Simulation summary

CuAgSn [R-3m, No. 166] by PET-OMat-S (machine-learned potential) => modulus of rigidity (Hill average) 20.51 GPa, VRH-averaged elastic modulus E 56.38 GPa, second-order elastic constant C11 121.5 GPa, second-order elastic constant C12 66.83 GPa, second-order elastic constant C13 46.48 GPa, second-order elastic constant C33 115.2 GPa
Co₃Cu₅ [P4mm, No. 99] by SevenNet-l3i5 (machine-learned potential) => modulus of rigidity (Hill average) 54.80 GPa, VRH-averaged elastic modulus E 149.8 GPa, second-order elastic constant C11 217.2 GPa, second-order elastic constant C12 181.7 GPa, second-order elastic constant C13 162.5 GPa, second-order elastic constant C33 237.9 GPa
HfZr2Mg3 [I4/mmm] by PET-OMAD-S (machine-learned potential) => modulus of rigidity (Hill average) 30.71 GPa, VRH-averaged elastic modulus E 80.48 GPa, second-order elastic constant C11 141.6 GPa, second-order elastic constant C12 5.28 GPa, second-order elastic constant C13 65.42 GPa, second-order elastic constant C33 81.49 GPa
double perovskite Ba₂CdWO₆ by r2SCAN meta-GGA => modulus of rigidity (Hill average) 61.12 GPa, VRH-averaged elastic modulus E 159.3 GPa, second-order elastic constant C11 223.6 GPa, second-order elastic constant C12 90.23 GPa, second-order elastic constant C44 57.68 GPa
TlSnBi [R3m, No. 160] by PET-OMat-S (machine-learned potential) => modulus of rigidity (Hill average) 9.63 GPa, VRH-averaged elastic modulus E 24.31 GPa, polycrystalline Poisson's ratio ν (Hill average) 0.263, v_L (polycrystal) 1.923 km s⁻¹, polycrystalline transverse sound velocity 1.091 km s⁻¹, Debye temperature from elastic constants 109.0 K
Nb2MoSi2 [P4/mbm] by PET-OMat-S (machine-learned potential) => modulus of rigidity (Hill average) 111.6 GPa, VRH-averaged elastic modulus E 282.3 GPa, second-order elastic constant C11 343.4 GPa, second-order elastic constant C12 146.6 GPa, second-order elastic constant C13 134.9 GPa, second-order elastic constant C33 288.8 GPa
RbNa₂Bi [Cmcm, No. 63] by MACE-MPA-0 (machine-learned potential) => modulus of rigidity (Hill average) 5.80 GPa, VRH-averaged elastic modulus E 14.45 GPa, energy relative to the Fm-3m phase -2.86 meV per atom, polycrystalline Poisson's ratio ν (Hill average) 0.246, v_L (polycrystal) 2.272 km s⁻¹, polycrystalline transverse sound velocity 1.318 km s⁻¹
CoNi₅Al₂ [I4/mmm, No. 139] by EAM (force field) => modulus of rigidity (Hill average) 42.43 GPa, VRH-averaged elastic modulus E 113.5 GPa, second-order elastic constant C11 186.8 GPa, second-order elastic constant C12 59.85 GPa, second-order elastic constant C13 101.2 GPa, second-order elastic constant C33 146.7 GPa
MnTiF₆ [Fm-3m, No. 225] by r2SCAN meta-GGA => modulus of rigidity (Hill average) 31.72 GPa, VRH-averaged elastic modulus E 84.38 GPa, second-order elastic constant C11 191.5 GPa, second-order elastic constant C12 28.31 GPa, second-order elastic constant C44 14.76 GPa, largest local magnetic moment (spin contribution) 4.598 μ_B
MoWIr₄In₂ [P4/mmm, No. 123] by PET-OMat-S (machine-learned potential) => modulus of rigidity (Hill average) 88.28 GPa, VRH-averaged elastic modulus E 234.5 GPa, second-order elastic constant C11 346.0 GPa, second-order elastic constant C12 188.0 GPa, second-order elastic constant C13 167.0 GPa, second-order elastic constant C33 317.0 GPa
Cs₂RbIrO₆ [Fm-3m, No. 225] by DFT (PBEsol) => modulus of rigidity (Hill average) 14.85 GPa, VRH-averaged elastic modulus E 39.44 GPa, second-order elastic constant C11 84.96 GPa, second-order elastic constant C12 14.92 GPa, second-order elastic constant C44 7.63 GPa
Na₂AgTlF₆ [R3, No. 146] by PET-MAD-S 1.6 (machine-learned potential) => modulus of rigidity (Hill average) 12.87 GPa, VRH-averaged elastic modulus E 35.00 GPa, second-order elastic constant C11 70.11 GPa, second-order elastic constant C12 43.58 GPa, second-order elastic constant C13 31.94 GPa, second-order elastic constant C33 42.06 GPa
Ba₃SeO₆ [R-3, No. 148] by SevenNet-l3i5 (machine-learned potential) => modulus of rigidity (Hill average) 20.78 GPa, VRH-averaged elastic modulus E 57.94 GPa, second-order elastic constant C11 121.5 GPa, second-order elastic constant C12 70.99 GPa, second-order elastic constant C13 72.81 GPa, second-order elastic constant C33 146.4 GPa
MnNiS₂O₈ [P-3m1, No. 164] by DFT (PBEsol) => modulus of rigidity (Hill average) 37.57 GPa, VRH-averaged elastic modulus E 100.5 GPa, second-order elastic constant C11 199.9 GPa, second-order elastic constant C12 89.97 GPa, second-order elastic constant C13 68.69 GPa, second-order elastic constant C33 117.0 GPa
Cs₂SnBr₄I₂ [I4/mmm, No. 139] by PET-MAD-S 1.6+D3(BJ) (machine-learned potential) => modulus of rigidity (Hill average) 6.72 GPa, VRH-averaged elastic modulus E 17.42 GPa, second-order elastic constant C11 22.76 GPa, second-order elastic constant C12 6.49 GPa, second-order elastic constant C13 12.81 GPa, second-order elastic constant C33 19.16 GPa
PdSi₃ [Pmmn, No. 59] by PET-OMat-S (machine-learned potential) => modulus of rigidity (Hill average) 22.03 GPa, VRH-averaged elastic modulus E 62.01 GPa, polycrystalline Poisson's ratio ν (Hill average) 0.407, v_L (polycrystal) 5.183 km s⁻¹, polycrystalline transverse sound velocity 2.051 km s⁻¹, Debye temperature from elastic constants 279.9 K